First-principles data

bcc Mg was studied in WC (remark: doubtful), where its average electron speed at the Fermi level equals 11.03 10⁵ m/s. Within DFT (PBEsol), LiO (P42/mmc, No. 131) (remark: doubtful) is found to have an average electron speed at the Fermi level of 2.925 10⁵ m/s. LaY (P3m1, No. 156) (under +2.25% shear between [1-100] and [11-20]) was studied in DFT (r2SCAN) (remark: doubtful), where its average electron speed at the Fermi level equals 2.309 10⁵ m/s. Within DFT (PBE), rock-salt HfN (Fm-3m) (remark: doubtful) is found to have an average electron speed at the Fermi level of 10.64 10⁵ m/s.